SrYAg10 (Pmmm)
functional: r2SCAN
mean Bader basin volume (Sr): 20.2 Å³
mean Bader basin volume (Y): 18.5 Å³
mean Bader basin volume (Ag): 21.3 Å³

triclinic Mn(H2PO4)2·4H2O (P-1)
functional: r2SCAN+U+rVV10
mean Bader basin volume (Mn): 10.0 Å³
mean Bader basin volume (H): 1.6 Å³
mean Bader basin volume (P): 2.8 Å³
mean Bader basin volume (O): 16.9 Å³

NaCaCeCl6 (P-31c)
functional: r2SCAN+U
mean Bader basin volume (Na): 10.2 Å³
mean Bader basin volume (Ca): 13.2 Å³
mean Bader basin volume (Ce): 20.2 Å³
mean Bader basin volume (Cl): 36.1 Å³

orthorhombic Ta6Fe5Co (Immm)
functional: r2SCAN
mean Bader basin volume (Ta): 14.7 Å³
mean Bader basin volume (Fe): 14.1 Å³
mean Bader basin volume (Co): 14.1 Å³